Calculated properties

[DFT (r2SCAN)] AsBiLa2 [R-3m], (10-10) face, 7.7 Å slab: mean distance to the nearest neighbour = 2.986 Å, distance between the film's outermost nuclei = 7.523 Å, shortest distance between two atoms = 2.811 Å
[DFT-PBEsol] As2GaIn3Sb2 [Fmm2]: mean distance to the nearest neighbour = 2.597 Å, lattice constant a = 8.748 Å, lattice constant b = 8.794 Å, lattice constant c = 12.40 Å, mean distance from Ga to its 4 nearest neighbours = 2.567 Å, mean distance from In to its 4 nearest neighbours = 2.729 Å
[DFT (r2SCAN)] N4Sc3Zr2 [R-3m], (10-11) face, 8.3 Å slab: mean distance to the nearest neighbour = 2.124 Å, distance between the film's outermost nuclei = 7.513 Å, shortest distance between two atoms = 1.963 Å
[DFT-PBEsol] MnCuGa [P-6m2], (11-20) surface, 4.1 Å film: mean distance to the nearest neighbour = 2.533 Å, distance between the film's outermost nuclei = 2.467 Å, shortest distance between two atoms = 2.511 Å
[hybrid DFT (HSE06)] Rb2Se4Sn2Sr [C2/m], (010) face, 6.3 Å slab: mean distance to the nearest neighbour = 2.794 Å, distance between the film's outermost nuclei = 4.236 Å, shortest distance between two atoms = 2.457 Å
[hybrid DFT (HSE06)] orthorhombic plumbous chloride, (100) face, 7.7 Å slab: mean distance to the nearest neighbour = 2.736 Å, distance between the film's outermost nuclei = 6.943 Å, shortest distance between two atoms = 2.630 Å
[hybrid DFT (HSE06)] MgPb3S4 [R-3m], (11-20) face, 10.1 Å slab: mean distance to the nearest neighbour = 2.631 Å, distance between the film's outermost nuclei = 8.518 Å, shortest distance between two atoms = 2.418 Å
[DFT (r2SCAN)] Pd8CuSi2 [Immm], (001) surface, 17.1 Å film: mean distance to the nearest neighbour = 2.506 Å, distance between the film's outermost nuclei = 15.43 Å, shortest distance between two atoms = 2.377 Å